the intermediate in the aqueous cleavage of the Si-O bond of Si(CH3)2(OH)-OSi(OH)3 (a cluster model of a low-k organosilicate) by water (helped by H3PO4), 3 further explicit waters, etchant at 1 mol/L, associative path; at this point: adduct by ωB97M-V/SMD//B3LYP-D4 → WBI of the Si–O bond to the leaving group 0.34, net atomic charge of the silicon centre from intrinsic atomic orbitals 1.65 e, leaving O atom charge (IAO) -0.86 e
amorphous HfO₂ with 6.7 OH/nm², reaction [C4H9S]* + HfCp2Me2 → Me* + [C4H9S]Hf(C5H5)2Me (HfCp2Me2 = bis(cyclopentadienyl)dimethylhafnium) at a full inhibitor layer of butanethiol (bound by BuSH + OH* → C4H9S* + H2O; 3.3 per nm²), less one molecule per cell,, in-plane cell area 1.19 nm² by optB88-vdW//r2SCAN+rVV10 (remark: not checked against measurements; one patch of a glass that a learned potential made) → reaction energy from the separated reactants to the adsorbed products 0.14 eV, overall energy change of reaction from isolated reactants to isolated products 1.54 eV
initially bare rutile SnO2(110), after replacing 7.0 O per nm² by 2 Cl each, reaction O(surface) + Cl2(g) → 2 Cl(surface) + 1/2 O2(g), 1.29 nm² cell by RPBE//r2SCAN+rVV10 (remark: not checked against measurements; a rebuilt layer, which a real surface needn't reach; sensitive to the slab's thickness) → mean ΔE_rxn from zero up to this coverage 0.34 eV
the gas-phase dissociative electron attachment e⁻ + NtBu → (CH3)2CN⁻ + CH3, parent molecule: tert-butylnitrene by ωB97M-V//ωB97X-D3(BJ) (remark: not checked against measurements) → Eth (thermochemical, 0 K) 0.30 eV
Ni(PF₃)₄* dissociation into Ni(PF₃)₃* and PF₃* on the Ni/Si-terminated NiSi(111) surface by RPBE//rev-vdW-DF2 (remark: this method puts whole depositions too far uphill) → reaction energy at infinite separation of the adsorbed species -0.45 eV
Sr-doped antipolar orthorhombic Pbca ZrO₂ with 3.12% Sr on the cation sites and 1.56% charge-compensating O vacancies on the O sites, coherent with the (001) plane of the polar phase at 0% biaxial strain, in its own most stable orientation, one SQS supercell (Zr₃₁SrO₆₃) by r2SCAN+rVV10 → Sr effective coordination number 6.3, mean bond distance of Sr to its bonded neighbours 2.458 angstrom, Zr effective coordination number 6.7, mean bond distance of Zr to its bonded neighbours 2.148 angstrom, O effective coordination number 3.4, mean bond distance of O to its bonded neighbours 2.149 angstrom
4H-silicon carbide, Si-site vanadium, 4H polytype, quasi-cubic (k) Si site, charge -1, 2 unpaired electrons, no free-carrier scattering, 1e20 defects/cm³, 300 K, relaxation-time approximation by PBEsol (partly with r2SCAN force constants) + T-matrix and Boltzmann transport (remark: the same calculation in r2SCAN missed its lab check on dopants that give free carriers; the defect's scattering is probably a little low; leaves out scattering by the defect's spin or reorientation; from a small supercell, whose images affect the defect strongly; sensitive to a small gap between the defect's levels) → upper cutoff frequency for 50% of the cumulative phonon thermal conductivity 2.6 THz, phonon mean free path ℓ at which the normalised accumulated κ is 50% 1200 nm
the gas-phase dissociation V(NMe2)3 → V(NMe2)2 + NMe2 by B2GP-PLYP-D3(BJ)//ωB97X-D3(BJ) (remark: not checked against measurements) → dissociation energy at 0 K 3.19 eV
Cu on Ta's site in amorphous Ta40W35Si25, mean over sites by RPBE on r2SCAN geometries (remark: not checked against measurements; a learned potential made the glass; only 2 sites gave a value) → formation energy of the substitutional atom, bulk Cu and Ta references 0.94 eV
Si(100)-(2×1), with one H on each dimer atom, band of the bend of SiH bonded to three Si (10 modes per cell) at the reacting site before the step Si-H* + MoCl5 → Si-MoCl4* + HCl, 1.2 nm² cell by r2SCAN+rVV10 → harmonic freq. (intensity-weighted avg.) 621 cm^-1, harmonic wavenumber after deuteration (H → D) 459 cm^-1
antipolar orthorhombic (Pbca) ZrO2 with Mn on 9.38% of the cation sites and compensating vacancies on 4.69% of the O sites, stress-free, one quasi-random Zr29Mn3O61 cell by HSE06 on r2SCAN+rVV10 geometries (remark: not checked against measurements; a more distorted form of the stress-free polar phase is lower) → ΔE_HOMO relative to the polar Pca2_1 phase, aligned at the anions 0.10 eV, conduction band edge relative to that of the polar Pca21 phase, with levels aligned at the anions 0.10 eV
amorphous multicomponent oxide with In, Ga and Zn cations in a mole ratio of 5:1:6, O atom (bonded to 2 In and 2 Zn at 1.95 to 2.27 Å), sample 1, generated by quenching, no defect introduced by LAK on r2SCAN geometries (remark: such values missed their lab check; a learned potential made the glass) → ¹⁷O quadrupolar coupling constant C_Q 1.20 MHz
B2 NiAl in Pm-3m, S on Ni's site by RPBE (remark: not checked against measurements) → Ω_rel 7.2 Å^3, slope of the defect formation energy versus biaxial strain in the (001) plane (tensile positive) -46 meV/%, ∂E_form/∂ε for [100] uniaxial loading with free lateral relaxation, tensile strain positive -14 meV/%
CoAl (cobalt aluminide) in Pm3̄m, No. 221, V_Co–O complex, oxygen with 1 Co and 4 Al in its coordination shell by PBEsol on rescaled r2SCAN geometries (remark: not checked against measurements; run without spin, though r2SCAN would give the crystal moments) → Eb of interstitial O to the vacancy (no ZPE, Eb > 0 for attraction) 1.91 eV, trapping energy of interstitial oxygen at the vacancy (positive if trapping is favourable, including r2SCAN zero-point energy) 1.91 eV
amorphous multicomponent oxide with In, Ga and Zn cations in a mole ratio of 3:2:1, O atom (bonded to 2 In and 1 Ga; 3.32 Å from the defect) at an O vacancy (charge +2; the missing O was bonded to 3 In and 1 Ga; nearest metals In at 2.1 Å, In at 2.5 Å, In at 2.5 Å, Ga at 2.8 Å and Ga at 3.7 Å) by LAK on r2SCAN geometries (remark: such values missed their lab check; a learned potential made the glass) → ¹⁷O quadrupolar coupling constant C_Q 4.99 MHz
an O vacancy with added 2 H near the interface of amorphous Al2O3 on amorphous InGa3Zn2O8, 2.6 Å into the amorphous InGa3Zn2O8 from interface 1 by HSE06 (remark: one site in one model; includes a wider rearrangement of the stack; a lower structure may be missing; the passivant doesn't stay bonded at the defect; an unsure charge correction; its depth differs with its charge; not checked against measurements) → energy released on binding 2 free H atoms, for EF = E_VBM of amorphous InGa₃Zn₂O₈ 10.75 eV, binding energy of 2 H relative to free atoms (positive = bound), with the Fermi level at midgap of amorphous InGa₃Zn₂O₈ 7.89 eV
amorphous Ga-Zn oxide (Ga:Zn = 5:1), O atom (neighbours Ga at 1.78 Å (which has 3 O), Ga at 1.90 Å (5 O), Ga at 2.00 Å (5 O); 3.18 Å from the defect) at an O vacancy (charge +1; the missing O was bonded to 2 Ga and 1 Zn; nearest metals Ga at 1.9 Å, Ga at 1.9 Å, Zn at 2.6 Å, Ga at 3.1 Å and Ga at 3.3 Å) by HSE06 on r2SCAN geometries (remark: not checked against measurements; a learned potential made the glass; this form is never the stable one in HSE06) → ¹⁷O a_iso -25.7 MHz, ¹⁷O HFC tensor principal value of least magnitude -12.9 MHz, intermediate-magnitude principal value of the ¹⁷O hyperfine tensor -13.6 MHz, ¹⁷O hyperfine principal value (largest in magnitude) -50.5 MHz
the gas-phase dissociative ionization e⁻ + Sn(OH)(acac) → Sn(OH) + acac⁺ (rearranged) + 2 e⁻, acac: acetylacetonato by B2GP-PLYP-D3(BJ)//ωB97X-D3(BJ) (remark: not checked against measurements) → Eth (thermochemical, 0 K) 12.37 eV
gaseous CHCl2Br, name: bromodichloromethane by ωB97M-V//ωB97X-D3(BJ) → bromine 4p content of the orbital containing the added electron in the fragmented negative ion 91 %, carbon 2p content of the orbital containing the added electron in the fragmented negative ion 5 %, √⟨r²⟩ for the orbital holding the added electron in the fragmented anion 1.7 angstrom
single Mo atom on freestanding h-BN monolayer with a 21.8° tilt grain boundary of pentagon-heptagon (5-7) pairs containing B-B bonds, TS for passing through the sheet by r2SCAN+rVV10 → energy required to deform the sheet 7.14 eV
RuI(CO)₄ + I channel of gas-phase RuI₂(CO)₄ dissociation by r2SCAN-D4//ωB97X-D3(BJ) (remark: not checked against measurements) → dissociation energy at 0 K 2.06 eV
one Pt atom on defect-free freestanding single-layer 1T-SnS₂ by r2SCAN+rVV10 (remark: not checked against measurements) → penetration barrier through the sheet from the landing site 2.28 eV
amorphous InGaZnO4, In atom (bonded to 5 O; 3.55 Å from the defect) at interstitial H (charge -1; as H on metal; nearest metals Zn at 1.7 Å, In at 1.9 Å, Zn at 2.6 Å, Zn at 3.4 Å and Ga at 3.4 Å) by HSE06 on r2SCAN geometries (remark: such values missed their lab check, which had only other elements; a learned potential made the glass; usually not the lowest form at this charge) → QCC C_Q for In-115 129 MHz
clean molybdenum (110) surface, reaction SiMe2(nBu)(NMe2) → C8H20NSi* + H* (by C-H scission; SiMe2(nBu)(NMe2) = butyl(dimethylamino)dimethylsilane), in-plane cell area 1.12 nm² by r2SCAN+rVV10 (remark: this method missed its lab check on barriers; crowded by its periodic images) → activation barrier relative to the adsorbed state 0.44 eV, TS energy relative to separated reactants -1.22 eV